DFT results

monoclinic platinum iridium silicide Pt₃IrSi₄ (Cm) | DFT-PBEsol | average volume per atom: 14.7 Å³/atom
Ni (001) surface, slab thickness = 5.2 Å | DFT-PBEsol | surface energy γ: 2.63 J/m2 [observed: Ni (Fm-3m): mean surface energy 1.73 J/m²]
monoclinic gallium aluminum arsenide Ga₂Al₃As₅ (Cm), neutral fluorine in an interstitial position, 30-atom simulation cell | DFT-PBEsol | theoretical widest band gap in the vicinity of the Fermi level: 0.891 eV | theoretical occupied-unoccupied gap: 0.000 eV
hexagonal intermetallic SrLa (112̄0) surface (P6̄m2), slab thickness = 9.6 Å | optB88-vdW | E_vac − EF: 1.48 eV
trigonal indium gallium aluminum nitride InGa₂Al₃N₆ (P3m1), neutral interstitial indium, 36-atom simulation cell, with respect to the elemental phases | DFT (LDA) (remark: doubtful: it includes the strain energy of another functional's geometry) | E_f: 6.47 eV
alpha-PbO2-type SnO₂ (001) surface (Pbcn), slab thickness = 7.9 Å | DFT (LDA) | surface energy γ: 1.84 J/m2
MoSeTe (P63mc) | PBE+D3(BJ) | enthalpy of formation: -0.47 eV per atom
rhombohedral tantalum carbide Ta₈C₅ (R3̄m) | MACE-MPA-0 (machine-learned potential) | average volume per atom: 13.0 Å³/atom
tetragonal intermetallic YPtCd (I4mm) | DFT-PBEsol | unit cell dimension a: 3.654 Å | cell length c: 9.179 Å
monoclinic SnGe₂SeTe₂ (010) surface (Cm), slab thickness = 4.2 Å | HSE06@PBE | electron affinity χ: 3.67 eV
triclinic indium aluminum arsenide In₅AlAs₆ (P1), substitutional tin on the indium site (site 2 of 5), site fraction 1/10 | vdW-DF | theoretical occupied-unoccupied gap: 0.000 eV
AlNi (P4/mmm) | DFT (LDA) (remark: doubtful) | density of states within about 0.4 eV of the Fermi energy: 0.427 states/eV per atom